Computed values

[PBEsol ΔSCF on r²SCAN+rVV10 geometries] bare Ir(111) surface, surface Ir atom (bonded to 9 Ir; level with the surface's top heavy atom; one of 16 alike): Fermi-referenced Ir 4f7/2 XPS binding energy calibrated to a single measured peak = 60.35 eV, Ir 4f7/2 BE shift from the substrate signal = -0.46 eV